- SrCd<sub>2</sub>H<sub>6</sub> [P-31m]: GGA-PBEsol elastic Debye temperature θ<sub>D</sub> 207.8 K
- Sc<sub>2</sub>H<sub>2</sub>O<sub>2</sub>SeS [Pm]: GGA-PBEsol elastic Debye temperature θ<sub>D</sub> 345.1 K
- Ti<sub>2</sub>TaCd [Fm-3m]: GGA-PBEsol elastic Debye temperature θ<sub>D</sub> 258.6 K
- PTaO<sub>4</sub> [Amm2]: MACE-MPA-0+D3(BJ) (machine-learned potential) elastic Debye temperature θ<sub>D</sub> 357.1 K